DFT results

We ran r2SCAN+D3(BJ) on ordered Sn0.75Si0.25SSe in P2/m (constrained to the Sn3GeS4Se4 lattice) and found that its hole mass (harmonic mean over directions) is 0.949 m_e.